{"formula": "Fe8Co7Ni", "sg": "P4/mmm, No. 123", "case": "+2% (001) biaxial strain", "xc": "MACE-MPA-0 (machine-learned potential)", "strain energy [meV atom⁻¹]": 7.873, "average in-plane stress (tensile positive) [GPa]": 5.478}
{"formula": "ordered Sn0.5Ge0.25Si0.25", "sg": "C2/m, No. 12", "case": "(100) plane strained biaxially by +4.5%, remaining dimensions unchanged", "xc": "LDA", "strain energy [meV atom⁻¹]": 44.07, "average in-plane stress (tensile positive) [GPa]": 5.370}
{"formula": "ScCu2InO4", "sg": "C2/m, No. 12", "case": "uniaxial strain ∥ [001]: +1.5%", "xc": "r²SCAN", "strain energy [meV atom⁻¹]": 1.233, "uniaxial stress (tension positive) [GPa]": 2.186}
{"formula": "HfTiPtSe6", "sg": "P3m1, No. 156", "case": "(0001) plane strained biaxially by +4.5%, remaining dimensions unchanged", "xc": "PBE+D3(BJ)", "strain energy [meV atom⁻¹]": 39.63, "average in-plane stress (tensile positive) [GPa]": 6.075}